Task: estimate the binary-encounter-Bethe (BEB) theory on Hartree-Fock orbitals with an ωB97M-V threshold result for gaseous SiCl3(NHMe) (name: trichloro(methylamino)silane) (remark: this method missed its lab check).
Answer: maximum of the total ionization cross section σ_ion(E) for electron collisions 16.2 Å²

Q: What does DFT (r2SCAN) give for a substitutional O impurity at the Sb site (O_Sb) in cubic gallium antimonide (minimum-energy configuration at every charge state) (remark: not checked against measurements)?
A: The algebraically smallest eigenvalue of Pij, the elastic dipole tensor, in the +1 charge state with EF at the valence-band edge (positive if the crystal expands) is -11.3 eV, the elastic dipole P_mid (intermediate eigenvalue, positive for outward expansion of the crystal), charge +1, EF = VBM is -11.3 eV and the largest elastic dipole eigenvalue at charge +1, Fermi energy at the valence-band maximum (positive if the lattice expands) is 0.7 eV.

Q: What does r²SCAN+rVV10 give for the band of the Al-O stretch of OH bonded to two Al (the higher in wavenumber of 2 such; one mode per cell) at the reacting site after the step O-SiMe3* + TiCl4 → O-TiCl3* + SiMe3Cl (earlier: SiMe3(NMe2) binds at O-H and loses NMe2 as HNMe2) on hydroxylated α-Al2O3(0001), with 15.3 bridging OH per nm² (1.4 nm² cell) (remark: not checked against measurements; the product may have lower forms; less sure, as it couples to atoms that were held)?
A: The IR intensity per cell with the field normal to the surface is 6.2 km/mol.

Q: What does hybrid DFT (HSE06) give for Al on Ga's site with added F near the interface of amorphous SiO2 on amorphous InGaZnO4 (model 2) (4.1 Å into the amorphous InGaZnO4 from interface 1) (remark: one site in one model; a metastable level; the glass itself may hold the carrier; includes a wider rearrangement of the stack; involves a charge at which the stack's own anions bond to each other; this method missed its lab check)?
A: The thermodynamic charge-state transition energy (+1/0) measured from the valence band top of amorphous InGaZnO4 is 1.75 eV.